rVV10 predicts that Ta2Te3 (tantalum telluride) (P21/m) has a theoretical band gap of 0.0 eV.
rev-vdW-DF2 gives the (111) surface of Mn3Ir (Pm-3m) (4.1 Å film) a theoretical band gap of 0.0 eV. Experimentally, bulk Mn3Ir (L12 (AuCu3 type), Pm-3m) has a band gap of 0 eV (metallic, no gap).
HSE06 gives the (101) surface of Zr4CuGa (P4/mcc) (8.1 Å film) a theoretical band gap of 0.0 eV.
HSE12s predicts that the (110) face of Ba2IrAuGe (barium iridium gold germanide) (P4/nmm) (4.3 Å thick layer) has a theoretical band gap of 0.0 eV.